TiSi, (001) film, about 10 Å thick, with Cu for the outermost Si by PBEsol -> work function 3.9 eV
Ba2Si6Sr (C2/m, no. 12), (010) facet, 6.0 Å thick film by PBEsol -> work function 3.4 eV
Hf3S3Sb2 (P-62m, no. 189), (10-10) facet, 12.5 Å thick film by PBEsol -> work function 4.4 eV
AsIRh (P3m1, no. 156), freestanding sheet, number of layers: 1 by PBE+D3(BJ) (remark: doubtful) -> work function 4.6 eV
CsCl-type AuMg, (110) facet, 4.6 Å thick film by PBE+D3(BJ) -> work function 3.9 eV
monoclinic CoGe (C2/m, no. 12), (100) facet, 11.4 Å thick film by LDA -> work function 4.5 eV
hexagonal close-packed K, (0001) facet, 15.6 Å thick film by PBE -> work function 2.4 eV [experimental value: K (Im-3m): work function = 2.25 eV (approximate, photoelectric threshold)]
Ag, (001) facet, 6.1 Å thick film by r2SCAN -> work function 4.3 eV [experimental value: work function = 4.64 eV (fcc, single crystal, (001) face)]
NV, slab model of the (11-20) surface, roughly 8 Å in thickness, outermost V sites occupied by Ti by PBEsol -> work function 3.8 eV
FeNiB2 (P21/m), (010) surface, 6.0 Å film by PBE -> work function 5.3 eV
AuS, slab model of the (10-10) surface, around 10 Å in thickness by r2SCAN -> work function 5.8 eV
Pt2Rh (P-3m1, no. 164), (0001) facet, 6.8 Å thick film by PBE -> work function 5.6 eV
NbTe4 (P4/mcc, no. 124), (110) facet, 18.7 Å thick film by HSE06 -> work function 3.7 eV
fluorite-type CoSi2 (Fm-3m, no. 225), (111) facet, 18.4 Å thick film by PBEsol -> work function 5.2 eV [experimental value: CoSi2 (Fm-3m): work function = 4.4 eV]
GeBi2Te4, neutral Bi-on-Te antisite (next to 3 Ge) in a sheet, under +1% of biaxial strain in its plane, 28-atom cell by PBE (remark: doubtful) -> work function 4.8 eV
FeGa3 (P42/mnm), (001) surface, 9.8 Å film by PBE (remark: doubtful) -> work function 4.5 eV